First-principles data

[HSE06 (partly with r²SCAN force constants) + T-matrix] 3C-SiC [F-43m], interstitial P, charge +1 (remark: not checked against measurements; the defect's scattering is probably a little low; a charged defect's resonance can depend on the cell's size; from a small supercell, whose images affect the defect strongly): lowest resonant phonon-scattering frequency, sharp or broad, from the scattering phase shifts = 5.3 THz
[r²SCAN + T-matrix] gallium(III) nitride, Hf_Ga center, charge +1 (remark: not checked against measurements; the defect's scattering is probably a little low; a charged defect's resonance can depend on the cell's size): lowest resonant phonon-scattering frequency, sharp or broad, from the scattering phase shifts = 3.1 THz